Simulation summary

* free-standing (101) slab of polar orthorhombic (Pca21) HfO2 with 8 cation layers, Ps along c, 2 × (OH⁻ on the + face, H⁺ on the − face) adsorbed per cell of area 36 Å²: LDA on r2SCAN+rVV10 geometries (remark: not checked against measurements) energy of the parent bulk crystal relative to the bulk monoclinic (P21/c) phase 48.6 meV per cation